First-principles data

[SevenNet-0+D3(BJ) (machine-learned potential)] LaH2I (#166): enthalpy of formation = -1.16 eV atom⁻¹
[r2SCAN+SOC] thorium nitride fluoride (#166): enthalpy of formation = -3.13 eV atom⁻¹
[r2SCAN] K4Ag2Au2Se3S (#44): enthalpy of formation = -0.79 eV atom⁻¹
[r2SCAN+rVV10] GeSbTe3 (#11): enthalpy of formation = -0.06 eV atom⁻¹
[r2SCAN] Tl2CSe3 (#15): enthalpy of formation = -0.01 eV atom⁻¹
[PET-OMAD-S (machine-learned potential)] InAl2P2Sb (#119): enthalpy of formation = -0.26 eV atom⁻¹
[N12] Be4CdTe5 (#119) (remark: doubtful: it includes the strain energy of another functional's geometry): enthalpy of formation = -0.25 eV atom⁻¹
[r2SCAN+SOC] Cs2CaZn2Se2S2 (#12): enthalpy of formation = -1.44 eV atom⁻¹